GeO<sub>6</sub>Ru<sub>2</sub> [#14] by r²SCAN → calculated density 6.74 g/cm^3, energy above the lowest-energy combination of other phases 6 meV atom⁻¹, cohesive energy 5.12 eV per atom
CrCl [I4/mmm] by r²SCAN → calculated density 3.64 g/cm^3, energy above the lowest-energy combination of other phases 543 meV atom⁻¹, cohesive energy 2.90 eV per atom
Sr2YSnN3 [P21/m] by r²SCAN → calculated density 5.29 g/cm^3, energy above the lowest-energy combination of other phases 86 meV atom⁻¹, cohesive energy 4.60 eV per atom
Nb<sub>3</sub>N<sub>4</sub> (niobium nitride) [#12] by r²SCAN → calculated density 6.91 g/cm^3, energy above the lowest-energy combination of other phases 58 meV atom⁻¹, cohesive energy 6.65 eV per atom, Fermi-level density of states 0.25 per eV per atom
Mn5PtAs2 [Pmm2] by r²SCAN+rVV10 → calculated density 8.39 g/cm^3, energy above the lowest-energy combination of other phases 35 meV atom⁻¹, cohesive energy 4.13 eV per atom, Fermi-level density of states 0.37 per eV per atom
Sn<sub>3</sub>NbTe<sub>5</sub> (tin niobium telluride) [#2] by r²SCAN+rVV10 → calculated density 6.63 g/cm^3, energy above the lowest-energy combination of other phases 28 meV atom⁻¹, cohesive energy 3.64 eV per atom, Fermi-level density of states 0.28 per eV per atom
V<sub>3</sub>Sb<sub>2</sub> (vanadium antimonide) [#11], spin-paired calculation by r²SCAN+rVV10 → calculated density 7.67 g/cm^3, cohesive energy 4.23 eV per atom, Fermi-level density of states 0.811 per eV per atom [measured: V3Sb2 (Fe3Sn2 type, R-3m): density 7.27 g/cm³ (X-ray density, X-ray diffraction)]
HgCd2Te3 [Imm2] by r²SCAN → calculated density 6.32 g/cm^3, energy above the lowest-energy combination of other phases 4 meV atom⁻¹
Ca<sub>2</sub>Pd<sub>2</sub>O<sub>5</sub> (calcium palladium oxide) [#84] by r²SCAN → calculated density 5.32 g/cm^3, energy above the lowest-energy combination of other phases 143 meV atom⁻¹, cohesive energy 4.63 eV per atom, Fermi-level density of states 0.27 per eV per atom
Cs<sub>3</sub>SrPtBi intermetallic [#31] by r²SCAN → calculated density 5.64 g/cm^3, energy above the lowest-energy combination of other phases 121 meV atom⁻¹, cohesive energy 2.48 eV per atom
ordered ZrSb<sub>0.5</sub>P<sub>0.5</sub> [#194] by r²SCAN → calculated density 6.53 g/cm^3, energy above the lowest-energy combination of other phases -103 meV atom⁻¹, cohesive energy 5.62 eV per atom, Fermi-level density of states 0.25 per eV per atom
Gd<sub>2</sub>Zn<sub>2</sub>O<sub>5</sub> (gadolinium zinc oxide) [#62] by r²SCAN → calculated density 7.48 g/cm^3, energy above the lowest-energy combination of other phases 90 meV atom⁻¹, cohesive energy 5.50 eV per atom